When the gas-phase dissociation MgCl(NEtMe) → MgCl + NEtMe is calculated with B2GP-PLYP-D3(BJ)//ωB97X-D3(BJ) (remark: not checked against measurements), the ΔE_diss(0 K) is 2.90 eV. When an O atom (bonded to 4 In at 2.19 to 2.36 Å) in amorphous oxide of In and Ga in the atomic ratio 3:1 (defect-free, quenched sample 6) is calculated with LAK on r2SCAN geometries (remark: such values missed their lab check; a learned potential made the glass), the ¹⁷O quadrupole coupling C_Q (eQV_zz/h) is -2.53 MHz. We ran ωB97M-V/C-PCM//B3LYP-D4 on the cleavage of the Si–O bond by HF in water for the Si(OH)F2-OSiH3 cluster model of SiO2 (1 further explicit water, etchant at 1 mol/L, associative path) (remark: this method missed its lab check; a structure keeps a stray imaginary mode) and found that its Gibbs free energy of the fourth transition state (Si-O bond cleavage) relative to the separated reactants at 25 °C is 29.6 kJ/mol. We ran r2SCAN with HSE06 band edges on a Sc-for-Dy substitution (Sc_Dy) in cubic dysprosium oxide (on the 8a site with 6 O neighbours at a mean 2.28 Å) (remark: a further charge may be stable) and found that its sole stable charge state is 0.00 e. We ran DFT-HSE06 on a B-for-Si substitution paired with N on the O site (B_Si–N_O) in disilicon dinitride oxide [Cmc21] (in its lowest form at each charge) (remark: the supercell may bias an open shell's anisotropy; not checked against measurements) and found that its lowest principal value of the force dipole tensor at defect charge q = 0 (positive when it dilates the crystal) is -6.6 eV, its second-largest principal component of the elastic dipole tensor for charge state 0 (positive if the defect expands the lattice) is -5.3 eV and its elastic dipole tensor, max. principal value (q = 0, > 0 for expansion) is -4.1 eV. When tungsten substituted for nickel at the Σ11 (113)[1-10] symmetrical tilt grain boundary in fluorite-structured NiSi2 (one solute atom per 0.72 nm²) is calculated with RPBE (remark: not checked against measurements; the cut leaves faces that lie above the crystal's plain ones), the Δ(2γ_int) per solute atom in the Rice-Wang model, solute at its most stable site on either fracture surface (negative = embrittling) is 0.64 eV. When a Ru-for-Al substitution (Ru_Al) in alpha-alumina [R-3c] (charge -2, spin 1/2, about C1 symmetry, nucleus: Ru with 6 O at 2.10 to 2.30 Å, part of the defect and with the most spin) is calculated with DFT-HSE06 (remark: transition-metal guests' couplings missed their lab check; this charge is never the stable one; the orbital term is left out, and may be large), the ¹⁰¹Ru isotropic hyperfine constant is 56.7 MHz and the ¹⁰¹Ru anisotropic hyperfine constant b (A∥ = a + 2b) is -36.1 MHz. When the cleavage of the Sn–O bond by HF in water for the Sn(OH)3-OSn(OH)3 cluster model of SnO2 (4 further explicit waters, etchant at 1 mol/L, a path on which the metal first binds the new group) is calculated with r2SCAN-D4/SMD//B3LYP-D4 (remark: this method missed its lab check; includes the metal's uptake of water; the metal may hold too few waters; forms with a further bridge, which can be much lower, were left out), the G_rel of the product complex (25 °C, reference: infinitely separated reactants) is -125.5 kJ/mol. When F solute atom at the [001] symmetric tilt Σ5 (310) grain boundary in face-centred cubic Au (one solute atom per 0.54 nm²) is calculated with DFT-PBEsol (remark: only its sign in r2SCAN was checked against measurements), the Δ(2γ_int) per solute atom in the Rice-Wang model, solute at its most stable site on either fracture surface (negative = embrittling) is -0.91 eV. When the gas-phase protolysis SiH2(CH3)2 + H2 → SiH3CH3 + CH4 is calculated with transition-state theory with Eckart tunneling on CCSD(T)//ωB97X-D3(BJ) (remark: the same calculation in ωB97M-V missed its lab check on rates), the base-10 logarithm of the limiting high-pressure rate constant k∞ in cm³ molecule⁻¹ s⁻¹ at 100 °C is -54.0, the base-10 logarithm of the limiting high-pressure rate constant k∞ in cm³ molecule⁻¹ s⁻¹ at 200 °C is -45.4, the base-10 logarithm of the limiting high-pressure rate constant k∞ in cm³ molecule⁻¹ s⁻¹ at 300 °C is -39.6 and the base-10 logarithm of the limiting high-pressure rate constant k∞ in cm³ molecule⁻¹ s⁻¹ at 400 °C is -35.5. When S on O's site next to Zr on Si's site in alpha-quartz SiO2 [P3221] (net spin 1 μB at charge +1 and 0 μB at charge 0) is calculated with DFT-HSE06 (remark: it has rearranged away from the named sites; one vibration describes it poorly; such values missed their lab check), the Huang–Rhys factor S for relaxation in charge state +1 from the geometry of charge state 0 is 60, the accepting-mode phonon energy ħΩ for charge state +1, along the +1/0 configuration coordinate is 20 meV, the Huang–Rhys factor S for relaxation in charge state 0 from the geometry of charge state +1 is 68, the accepting-mode phonon energy ħΩ for charge state 0, along the +1/0 configuration coordinate is 18 meV, the full width at half maximum of the emission band at 0 K for electron capture at charge +1 is 0.52 eV and the emission FWHM at 0 K for hole capture in charge state 0 is 0.51 eV. When a K-for-Al substitution (K_Al) in 2H-aluminum nitride (charge -1, spin 1/2, about Cs symmetry, nucleus: N with 3 Al at 1.88 to 1.91 Å and 1 K at 2.29 Å, with the most spin) is calculated with DFT-HSE06, the Np↑ − Np↓ in the atom's PAW sphere is 0.521 electrons. We ran HSE06 on r2SCAN geometries on an O atom (bonded to 1 In and 3 Zn; 3.41 Å from the defect) at an O vacancy (charge 0; the missing O was bonded to 1 In, 1 Ga and 1 Zn; nearest metals Ga at 1.6 Å, Zn at 1.8 Å, In at 2.5 Å, Zn at 3.2 Å and Ga at 3.3 Å) in amorphous In-Ga-Zn-O (In:Ga:Zn = 1:2:1) (remark: such values missed their lab check; a learned potential made the glass) and found that its ¹⁷O quadrupole coupling C_Q (eQV_zz/h) is 3.24 MHz. When an ordered monolayer of the carboxylic acid C7HF5O2 (R-COOH → RCOO* + H*, R = pentafluorophenyl, H* on a surface anion) on bare rutile SnO2(110) (2.33 molecules per nm², 1 per cell) is calculated with rev-vdW-DF2 (remark: this kind of calculation missed its lab check; sensitive to the slab's thickness), the SAM thickness (uncoated surface's top atom to molecules' top atom, H atoms excluded) is 6.8 Å. When Y on Zr's site in HfZrO4 [Pc] (net spin 2 μB at charge +1 and 1 μB at charge 0) is calculated with DFT-HSE06 (remark: the same atoms are lower as another defect; such energies were too low in their lab check), the photon energy of vertical emission on electron capture at charge +1, if radiative is 3.95 eV. When a C atom (bonded to 3 H and C; one of 4 alike) of intact adsorbed Zr(NEtMe)4 on bare (0001) face of beta-Si3N4 (coverage 0.67 per nm²) is calculated with r2SCAN on r2SCAN+rVV10 geometries (remark: the surface is metastable, as it has a lower form; partly dissociated, with a bond stretched by over 18%), the ground-state QTAIM charge of C is 0.00 e, the atoms-in-molecules (AIM) charge on C with the core vacancy present and its charge counted is -1.11 e, the gain in QTAIM electron population of the adsorbate due to the core hole (exaggerates the charge transfer) is 0.13 and the range of initial-state C 1s core-level shifts among like atoms (max − min) is 0.30 eV. We ran binary-encounter-Bethe (BEB) theory on G0W0 levels//ωB97X-D3(BJ) on gaseous ZnMeCl (name: chloro(methyl)zinc) (remark: not checked against measurements) and found that its electron kinetic energy at the ionisation cross-section peak (E_peak) is 77 eV. We ran r2SCAN ΔSCF on r2SCAN+rVV10 geometries on a surface Ir atom (bonded to 9 Ir, and to C of the adsorbate; 0.1 Å above the adsorbate-free surface's top heavy atom) beside the adsorbed product of the step Cu(acac)2 → Cu(acac)* + acac* on clean Ir(111) (coverage 0.98 per nm²) (remark: its lab check passed, but had no case like this; the product may have lower forms) and found that its Ir 4f7/2 BE (vs. EF, one-point calibration to experiment) is 60.56 eV, its ΔEB(Ir 4f7/2) relative to the substrate line is -0.24 eV, its ΔBE_initial(Ir 4f7/2) vs. substrate peak is -0.35 eV and its Ir 4f7/2 XPS shift due to final-state effects, measured from the substrate's own peak is 0.11 eV. We ran DFT-r2SCAN on an O atom (bonded to 2 Ga and 1 Zn; 3.94 Å from the defect) at interstitial H (charge -1; as a hydroxyl; nearest metals Ga at 2.4 Å, Ga at 2.6 Å, Ga at 2.7 Å, Zn at 3.0 Å and Ga at 3.2 Å) in amorphous oxide of Ga and Zn in the atomic ratio 5:1 (remark: such values missed their lab check; a learned potential made the glass; metals trap two of the electrons) and found that its ¹⁷O quadrupole coupling C_Q (eQV_zz/h) is 4.42 MHz and its η (EFG) is 0.31. We ran r2SCAN on HSE06 geometries on a Bi-vacancy complex (Bi_Si–V_Si) in diamond cubic silicon (charge 0, spin 1/2, about Cs symmetry, nucleus: Bi with 3 Si at 2.71 Å, part of the defect, 3.35 Å from the atom with the most spin) (remark: the ground state is unsure; may be spin-contaminated; the isotropic part lacks core polarization) and found that its ²⁰⁹Bi isotropic hyperfine coupling constant A_iso is 1842 MHz and its b for ²⁰⁹Bi (A∥ = a + 2b) is 75.9 MHz. When Sb diffusing by the vacancy mechanism in iridium monosilicide [Pnma] (on Si's site, paired with a vacancy of Si, axes b < a < c, rich limits set by the pure elements or spontaneous vacancies, ignoring other compounds) is calculated with RPBE on r2SCAN geometries (remark: the same calculation in r2SCAN missed its lab check; an upper bound; diffusion in real samples may be far faster), the Ir-rich activation energy for diffusion via equilibrium vacancies is 2.87 eV and the Si-rich activation energy for diffusion via equilibrium vacancies is 4.20 eV. We ran r2SCAN-D4//ωB97X-D3(BJ) on the gas-phase dissociation Mo(vtms)(CO)5 → Mo(vtms)(CO)4 + CO (vtms: vinyltrimethylsilane) (remark: not checked against measurements; a structure keeps a stray imaginary mode) and found that its ΔE_diss(0 K) is 1.40 eV. When a Nb atom (bonded to 5 Cl, and to O of the surface) of intact adsorbed NbCl5 on amorphous HfO2 with 6.7 OH per nm² (coverage 0.84 per nm²) is calculated with r2SCAN on r2SCAN+rVV10 geometries (remark: one small patch, and a learned potential made the glass; a bond of the surface opens), the ground-state QTAIM charge of Nb is 2.50 e. We ran DFT-r2SCAN on a C-for-O substitution paired with a Ti-for-Ga substitution (C_O–Ti_Ga) in beta-gallium oxide [C2/m] (charge +1, on the O site with 3 Ga at 1.84 to 1.94 Å and the Ga site with 6 O at 1.94 to 2.07 Å) (remark: such values missed their lab check, which had only other elements) and found that its initial-state Ga 2p BE shift vs. the perfect crystal (avg. of 2 atoms, 2.5 Å from defect center) is 0.15 eV, its initial-state Ga 2p BE shift vs. the perfect crystal (avg. of 2 atoms, 3.0 Å from defect center) is 0.81 eV, its Ga 2p XPS binding energy shift from the pristine host (initial-state approximation, one atom 3.2 Å away from the defect center) is 0.39 eV and its Ga 2p XPS binding energy shift from the pristine host (initial-state approximation, one atom 4.0 Å away from the defect center) is 0.55 eV. When a shorted capacitor of polar (Pca21) Hf0.5Zr0.5O2 (111) between Pt(111) electrodes (8 cation planes thick, ordered alloy, fcc Pt strained to fit the film, abrupt single-domain model, polarization counted from cubic fluorite) is calculated with LDA on r2SCAN+rVV10 geometries (remark: not checked against measurements; an electrode reconstructed), the Ez in the film (+z along the out-of-plane polarization) is -0.1 MV/cm. When an O vacancy capturing one H in amorphous In-Hf-O (In:Hf = 5:1) is calculated with HSE06 (relaxed in HSE06) (remark: a learned potential made the glass; not checked against measurements; in r2SCAN it would probably ionise first at some sites), the standard deviation over sites of the lowest single-hop barrier, charge +1, from H on metal to a hydroxyl is 0.34 eV. We ran rev-vdW-DF2 on CH3NC(CH2)N adsorbed on Al-terminated NiAl(100) and found that its nearest-neighbour C_ads–Al_surf distance is 2.11 Å, its nearest-neighbour N_ads–Al_surf distance is 1.92 Å, its d_C–C of the adsorbed species is 1.46 Å and its maximum C-N bond length within the adsorbate is 1.47 Å. When a F-for-N substitution paired with a Sn-for-Ga substitution (F_N–Sn_Ga) in hexagonal gallium nitride (in its lowest form at each charge) is calculated with DFT-HSE06 (remark: not checked against measurements), the change in defect formation energy at -1.5% volumetric strain under hydrostatic deformation, charge state +1, Fermi level at the VBM is 207 meV, the change in defect formation energy at +1.5% volumetric strain under hydrostatic deformation, charge state +1, Fermi level at the VBM is -205 meV, the change in defect formation energy at -2% biaxial strain in the (001) plane for charge state +1, with the Fermi level at the VBM is 438 meV, the change in defect formation energy at +2% biaxial strain in the (001) plane for charge state +1, with the Fermi level at the VBM is -398 meV, the change in defect formation energy at -1% strain under uniaxial stress along [100] for charge state +1, most favorable orientation, Fermi level at the VBM is 99 meV and the change in defect formation energy at +1% strain under uniaxial stress along [100] for charge state +1, most favorable orientation, Fermi level at the VBM is -66 meV. We ran rev-vdW-DF2 on r2SCAN+rVV10 geometries on one Xe atom in vitreous TiSi2O6 (remark: not checked against measurements; a learned potential made the glass; in some cells counted from a lower form of the glass) and found that its ΔE_sol (free gas → lowest-energy site, negative if exothermic, median over 5 cells) is -0.14 eV. When layered hexagonal (held flat) Al0.75Sc0.25N with Zr on 6.25% of the cation sites and compensating vacancies on 2.08% of the cation sites (clamped to the wurtzite phase's (0001) plane at +2% biaxial strain, one quasi-random Al32Sc12Zr3N48 cell) is calculated with DFT-r2SCAN (remark: not checked against measurements), the energy referenced to the wurtzite film is 111.6 meV per formula unit. We ran DFT-PBEsol on the band of the rock of CH3 bonded to N (the lower in wavenumber of 2 such; 3 modes per cell) at the reacting site after the step SiMe3(NMe2) → SiMe3* + NMe2* on bare InP(110) (1.5 nm² cell) (remark: not checked against measurements; the product may have lower forms; rough, from few k-points) and found that its in-plane infrared intensity Ix + Iy per cell is 21 km/mol. When c-BN:Ge (F-43m) with Ge_N on 3.12% of N sites, 2.7×10²¹ cm⁻³ (periodic array of neutral dopants, at the undoped r2SCAN lattice, site symmetry 3m, no spin-orbit coupling) is calculated with HSE06 on r2SCAN geometries (remark: not checked against measurements; another form is close in energy, and other methods may prefer it), the total magnetization per dopant atom is 1 Bohr magnetons, the spin magnetic moment at the Ge site is 0.30 Bohr magnetons and the magnetic moment on the atoms neighboring Ge is 0.28 Bohr magnetons.